[TASK] oxygen interstitial close to the amorphous HfO2/amorphous InGaZn4O7 interface, 0.3 Å into amorphous HfO2 from interface 2, bonded to 1 O at charge +2 and to 1 Hf + 1 In + 1 Zn at charge -2 (remark: one site in one model; a metastable level in HSE06; includes a wider rearrangement of the stack; the defect moves or rebonds away from this site; not converged with the cell's size; the same calculation in HSE06 missed its lab check): (0/-1) charge transition level above the a-InGaZn4O7 VBM = 1.21 eV